According to r2SCAN+rVV10, Cs₂C₁₄Te₃ in P1 has a shear modulus of 37 GPa and a Young's modulus of 91 GPa. At the DFT-r2SCAN level, Hf₃CuN₃Se₂ in R-3m shows a shear modulus of 71 GPa and a Young's modulus of 185 GPa. At the r2SCAN+rVV10 level, Ba₂KPCl₂ in P6₃/mmc shows a shear modulus of 14 GPa and a Young's modulus of 36 GPa. At the DFT (LDA) level, hafnium cadmium nitride (Hf₂Cd₂N) in P-3m1 shows a shear modulus of 72 GPa and a Young's modulus of 183 GPa. According to DFT-r2SCAN, B20 manganese monogermanide has a shear modulus of 58 GPa and a Young's modulus of 138 GPa. At the DFT-r2SCAN level, CsVO₆S in Pbcm shows a shear modulus of 12 GPa and a Young's modulus of 31 GPa. According to DFT-r2SCAN, ordered Na₀.₂₅Li₀.₇₅TiB₃ in R-3m has a shear modulus of 60 GPa and a Young's modulus of 143 GPa. At the DFT-r2SCAN level, TlErZnS3 in Cmcm shows a shear modulus of 14 GPa and a Young's modulus of 36 GPa. According to DFT-r2SCAN, sodium hafnium nitride (Na₂Hf₉N₁₂) in C2/m has a shear modulus of 79 GPa and a Young's modulus of 198 GPa. At the r2SCAN+rVV10 level, zinc beryllium telluride (Zn₃BeTe₄) in Pmn2₁ shows a shear modulus of 28 GPa and a Young's modulus of 72 GPa. At the r2SCAN+U+rVV10 level, sodium iron oxide (Na₇Fe₉O₁₈) in P-1 shows a shear modulus of 56 GPa and a Young's modulus of 141 GPa. According to DFT-r2SCAN, cesium zinc sulfide (Cs₂Zn₃S₄) in Ibam has a shear modulus of 19 GPa and a Young's modulus of 47 GPa. At the r2SCAN+rVV10 level, cesium silver bromide (CsAgBr₂) in Cmcm shows a shear modulus of 8 GPa and a Young's modulus of 22 GPa. According to r2SCAN+rVV10, Be₂GeTe₄ in I-4 has a shear modulus of 30 GPa and a Young's modulus of 74 GPa. At the DFT-PBEsol level, Th₂La₄Cs₂Ge₅Se₇ in P1 shows a shear modulus of 19 GPa and a Young's modulus of 48 GPa. According to DFT-r2SCAN, zirconium tin oxide (Zr₇SnO₁₆) in P1 has a shear modulus of 82 GPa and a Young's modulus of 215 GPa. According to DFT-r2SCAN, AlZn₂AsSe₂ in Imm2 has a shear modulus of 34 GPa and a Young's modulus of 87 GPa. At the r2SCAN+rVV10 level, Zr3Ni3Sb4 in I-43d shows a shear modulus of 72 GPa and a Young's modulus of 184 GPa. At the DFT-r2SCAN level, the Zr-Mo-Al compound Zr₂MoAl₃ in P6₃/mmc shows a shear modulus of 81 GPa and a Young's modulus of 203 GPa. According to DFT-r2SCAN, zinc beryllium selenide (ZnBeSe₂) in Pna2₁ has a shear modulus of 41 GPa and a Young's modulus of 103 GPa. In experiments on Na2Si2O5 (amorphous), the shear modulus is 22.9 GPa and the Young's modulus is 60.3 GPa. At the DFT-r2SCAN level, sodium disilicate in I-4 shows a shear modulus of 25 GPa and a Young's modulus of 61 GPa. According to DFT-PBEsol, gold molybdenum nitride (AuMoN₂) in P6₃/mmc has a shear modulus of 98 GPa and a Young's modulus of 261 GPa. According to r2SCAN+rVV10, strontium selenite in P2₁/m has a shear modulus of 33 GPa and a Young's modulus of 85 GPa. Measurements on SnF2 (monoclinic, C2/c) find a shear modulus of 12.06 GPa (single crystal, 293 K, Hill average of single-crystal constants, ultrasonic pulse). At the DFT-r2SCAN level, β-stannous fluoride in P2₁2₁2₁ shows a shear modulus of 5 GPa and a Young's modulus of 14 GPa. According to r2SCAN+U, TiMn₈Si₁₅O₄₀ in P-1 has a shear modulus of 81 GPa and a Young's modulus of 204 GPa. At the DFT-r2SCAN level, molybdenum zinc nitride (Mo₃Zn₂N) in P4₁32 shows a shear modulus of 112 GPa and a Young's modulus of 292 GPa. At the DFT-PBEsol level, Co₂Mo₂W₃Sc₄Li₂Na in P4/mmm shows a shear modulus of 37 GPa and a Young's modulus of 93 GPa. According to DFT-r2SCAN, cerium terbium selenide (CeTbSe₃) in Fddd has a shear modulus of 23 GPa and a Young's modulus of 58 GPa. According to DFT-r2SCAN, titanium copper phosphide (Ti₂Cu₂P₃) in R-3m has a shear modulus of 74 GPa and a Young's modulus of 188 GPa. According to DFT-r2SCAN, the Sc-Zr-Nb-Al compound Sc₄ZrNb₃Al₆ in P6mm has a shear modulus of 83 GPa and a Young's modulus of 200 GPa. At the r2SCAN+rVV10 level, ordered Ba₀.₅Sr₀.₅Te in P4/mmm shows a shear modulus of 20 GPa and a Young's modulus of 51 GPa. According to DFT-r2SCAN, barium gold tin selenide (BaAu₂SnSe₄) in P422 has a shear modulus of 14 GPa and a Young's modulus of 37 GPa.